Simulation summary

[harmonic transition-state theory on RPBE//rev-vdW-DF2] reaction Ru(hfac)* + H* → Ru* + Hhfac* on Ru(0001), Hhfac: hexafluoroacetylacetone (enol), hfac: hexafluoroacetylacetonate (remark: the saddle is only one stage's, and another may be higher; the barrier may be far too high, as the path may not begin at the reactant's lowest pose; DFT didn't follow the whole path): log10 of the forward rate constant in s⁻¹ (200 °C, per site at unit coverages) = -5.0, log10 of the forward rate constant in s⁻¹ (300 °C, per site at unit coverages) = -1.6, log10 of the forward rate constant in s⁻¹ (400 °C, per site at unit coverages) = 0.7, log10 of the backward rate constant in s⁻¹ (300 °C, per site at unit coverages) = 0.9